Calculated properties

| Crystal | Symmetry | System | Theory | Result |
|---|---|---|---|---|
| orthorhombic Cu3Ag2Pt(110) | Pmmm | 8.8 Å film | r2SCAN | mean nearest-neighbour distance 2.570 Å; geometric slab thickness excluding atomic radii 6.981 Å; minimum nearest-neighbour distance 2.482 Å |
| tetragonal Nb5Ta4Ti | P4/mmm | - | PBEsol | average volume per atom 17.5 Å3/atom |
| 2H-molybdenum disulphide | - | lithium substituting for molybdenum (LiMo), 1 in 8 | r2SCAN+rVV10 | lattice parameter along the a axis 3.204 Å; cell parameter along the c axis 12.28 Å; mean dopant–neighbour distance over the 6 closest atoms 2.457 Å; relative change in volume per atom 0.678 % |
| tetragonal Ni8Sb | I4/mmm | - | PBEsol | bulk modulus B 213 GPa |